[r²SCAN] CaLa3Te4 (Cmmm), neutral vacancy on the tellurium sublattice (next to 1 Ca and 5 La), 32-atom host supercell, chemical potentials taken from the elemental phases: formation energy = 4.43 eV
[HSE] K2CdGeSe2S2 (C2): formation energy = -0.92 eV/atom
[GGA-PBEsol] Ba4Mg3Ag (P4/mmm), (110) surface, 14.8 Å film: surface energy = 0.47 J/m2
[PBEsol+DMFT] MgVO3 (Cmcm): largest lasting moment of a d shell in the paramagnet = 1.017 μB, largest instantaneous moment of a d shell = 1.587 μB
[r²SCAN] CaCoNiSi2 (I-4m2), neutral nickel on the silicon site, 25-atom host supercell, chemical potentials taken from the elemental phases: formation energy = 1.78 eV
[GGA-PBEsol] Pb3SnSe4 (Cmmm), aluminum dopant on a lead site (site 1 of 2), 1 out of 12: theoretical widest gap near the Fermi level = 0.267 eV, theoretical gap between filled and empty levels = 0.000 eV
[GGA-PBEsol] Y4Au4SiGe3 (Cm): volume = 20.1 Å³/atom
[PET-OMat-S (machine-learned potential)] MgGa2 (I4/mmm) (remark: without LO-TO splitting): highest zone-center phonon = 181 cm-1
[PBEsol+SOC] ZrNbMn2 (P4/mmm): density of states within about 0.2 eV of the Fermi level = 0.796 states/eV per atom, largest spin moment on one atom = 0.317 μB, largest orbital moment on one atom, in size = 0.007 μB
[DFT-LDA] Ti6Co7Al16 (Fm-3m): density of states within about 0.4 eV of the Fermi level = 0.761 states/eV per atom
[rVV10] Sc2GeSe4 (R3m), Br substituting for Se (site 1 of 4), 1 in 16: substitution energy = -0.44 eV
[GGA-PBEsol] Zn2ZrGe2 (001) surface (Cmcm), 9.5 Å thick film: density of states within about 0.2 eV of the Fermi level = 0.490 states/eV per atom